When WC-type molybdenum mononitride is calculated with LDA, the electronic density of states near the Fermi level (within about 0.4 eV) is 0.552 states/eV per atom.

We ran HSE06 on the Pd12Mo(001) surface in Im-3, no. 204 (t_film = 7.3 Å) and found that its E_vac − E_F is 4.94 eV.

We ran optB88-vdW on a neutral Ni-on-Pd antisite in HfPdNiAl in P-6m2 (32-atom cell) and found that its electronic density of states near the Fermi level (within about 0.4 eV) is 0.571 states/eV per atom.

We ran LDA on Ga2InB2Sb5 in Cm, no. 8 and found that its electronic density of states near the Fermi level (within about 0.4 eV) is 0.145 states/eV per atom.